Simulation summary

ordered Ta0.25Nb0.75C (space group Pm-3m) | PET-OMAD-S (machine-learned potential) | enthalpy of formation -0.64 eV/atom
ordered Hf0.2Zr0.8N (space group I4/mmm) | DFT-PBEsol | enthalpy of formation -1.98 eV/atom
ordered FeAsTe0.25Se0.75 (space group P1) | DFT-r2SCAN | enthalpy of formation -0.21 eV/atom
Zn6SnO8 (space group Fm-3m) | DFT-HSE06 | enthalpy of formation -1.44 eV/atom
Ga5N3SeS2 (space group Pmm2) | DFT-r2SCAN | enthalpy of formation -0.58 eV/atom
PbAt2 (space group P63mc), atomically thin sheet, 1L nanosheet | DFT-PBEsol (remark: doubtful: it includes the strain energy of another functional's geometry) | enthalpy of formation -0.64 eV/atom
Ba2SnPbRh2Ge4 (space group Amm2) | WC | enthalpy of formation -0.58 eV/atom
ordered MoS0.5SeTe0.5 (space group Cm) | r2SCAN+rVV10 (remark: doubtful: it includes the strain energy of another functional's geometry) | enthalpy of formation -0.69 eV/atom
NbW2S4Te2 (space group Cm), sheet, 1 layer | DFT-r2SCAN (remark: doubtful: it includes the strain energy of another functional's geometry) | enthalpy of formation -0.72 eV/atom
TaNb2C2 (space group R-3m) | rev-vdW-DF2 (remark: doubtful: it includes the strain energy of another functional's geometry) | enthalpy of formation -0.65 eV/atom
Ba4SrCa2 (space group R-3m) | PET-MAD-S 1.6 (machine-learned potential) | enthalpy of formation 0.02 eV/atom
SrCO3 (space group P21/m) | TPSS (remark: doubtful: it includes the strain energy of another functional's geometry) | enthalpy of formation -2.29 eV/atom; vs measured: SrCO3 (strontianite, Pnma): formation enthalpy -1218.7 kJ/mol, or -2.5262 eV/atom (298 K)
Na2ZrCl6 (space group R-3) | HSE06+D3(BJ) (remark: doubtful: it includes the strain energy of another functional's geometry) | enthalpy of formation -2.08 eV/atom; vs measured: Na2ZrCl6 (P-3m1): formation enthalpy -1835 kJ/mol, or -2.113 eV/atom (298 K)
Ti5Se3S (space group Cm) | DFT-PBEsol | enthalpy of formation -1.21 eV/atom
Pb2CdS2Se (space group I4/mmm) | DFT-r2SCAN | enthalpy of formation -0.67 eV/atom
WVO4 (space group P-421m) | DFT-PBEsol | enthalpy of formation -2.26 eV/atom
LiBiF4 (space group I41/a) | DFT-PBEsol | enthalpy of formation -2.62 eV/atom
A15 W3Si (space group Pm-3n) | r2SCAN-L | enthalpy of formation 0.02 eV/atom
Ta5Pt (space group C2/m) | DFT-r2SCAN | enthalpy of formation -0.29 eV/atom
Ti3FeN (space group Cmcm) | DFT-HSE06 (remark: doubtful: it includes the strain energy of another functional's geometry) | enthalpy of formation -0.72 eV/atom
Ir3Cu2 (space group R-3m) | BEEF-vdW (remark: doubtful: it includes the strain energy of another functional's geometry) | enthalpy of formation 0.10 eV/atom
CoPt2Al4 (space group R-3m) | DFT-r2SCAN | enthalpy of formation -0.93 eV/atom
BiSb2Au3F18 (space group Immm) | PET-MAD-S 1.6 (machine-learned potential) | enthalpy of formation -1.88 eV/atom
Pd2P (space group Fm-3m) | AM05 (remark: doubtful: it includes the strain energy of another functional's geometry) | enthalpy of formation -0.44 eV/atom
half-Heusler LuPtSb | MACE-MPA-0 (machine-learned potential) | enthalpy of formation -1.21 eV/atom
Al4SnGeTe2 (space group I-4) | MACE-MPA-0 (machine-learned potential) | enthalpy of formation -0.14 eV/atom
ordered Hg0.6Zn0.4S (space group Cm) | PET-OMat-S (machine-learned potential) | enthalpy of formation -0.39 eV/atom
Sr2TiPtO6 (space group I4/m) | DFT-r2SCAN | enthalpy of formation -2.60 eV/atom
TaMoS2Se2 (space group P2/m) | PET-MAD-S 1.6 (machine-learned potential) (remark: doubtful: it includes the strain energy of another functional's geometry) | enthalpy of formation -0.97 eV/atom
TaNbInC (space group P-6m2) | DFT-r2SCAN | enthalpy of formation -0.52 eV/atom
Li2CdSiS4 (space group I-4) | DFT-HSE06 | enthalpy of formation -1.10 eV/atom
MnCu3Al6 (space group P3m1) | DFT-PBEsol | enthalpy of formation -0.19 eV/atom